Calculated properties

Compound; Symmetry; Functional; Result
C₈H₁₄CoO₁₂; P1̄; r2SCAN+U+rVV10; "electron mass (at 10° from b) 2.2 m_e; electron mass (at 10° from a) 3.2 m_e; electron mass (at 2° from the normal to the ab plane) 38 m_e"
HgZn₂PuO₆; P1; r²SCAN; "electron mass (at 18° from [011]) 4.4 m_e; electron mass (at 8° from [1−11]) 8.7 m_e; electron mass (at 19° from [11−1]) 17 m_e"
NaMg2AlF8; Cmmm; r²SCAN; "electron mass (along c) 0.54 m_e; electron mass (along a) 0.55 m_e; electron mass (along b) 0.56 m_e"
platinum(IV) bromide; P2/c; r2SCAN+rVV10; "electron mass (at 10° from [10−1]) 1.4 m_e; electron mass (at 11° from [101]) 3.3 m_e; electron mass (along b) 4.4 m_e"
C16H20O2S; P-1; r2SCAN+rVV10; "electron mass (at 14° from [1−10]) 3.5 m_e; electron mass (at 19° from [110]) 5.0 m_e; electron mass (at 5° from c) 19 m_e"
PbWF₅; C2/c; r2SCAN+U; "electron mass (along b) 0.55 m_e; electron mass (at 3° from c) 0.64 m_e; electron mass (at 3° from the normal to the bc plane) 1.3 m_e"
YPaN₂Se; I4mm; r²SCAN; "electron mass (in the ab plane) 1.5 m_e; electron mass (along c) 2.5 m_e"
Cs₃SbCl₂F₆; C2/m; r²SCAN; "electron mass (along b) 1.1 m_e; electron mass (at 2° from c) 1.2 m_e; electron mass (at 2° from the normal to the bc plane) 1.6 m_e"
C2H6P2S6; P21/c; r2SCAN+rVV10; "electron mass (at 6° from c) 1.0 m_e; electron mass (along b) 1.2 m_e; electron mass (at 6° from the normal to the bc plane) 2.5 m_e"
CaAgCuF₆; P3̄1c; r²SCAN; electron mass (in the ab plane) 2.4 m_e
ordered Rb₁.₅Na₀.₅AgBi; Pm; r2SCAN+rVV10; "electron mass (along b) 0.19 m_e; electron mass (at 4° from [101]) 0.20 m_e; electron mass (at 2° from [10−1]) 0.28 m_e"
C₁₁H₁₄Cl₃NO₆; P2₁; r2SCAN+rVV10; electron mass (along a) 3.9 m_e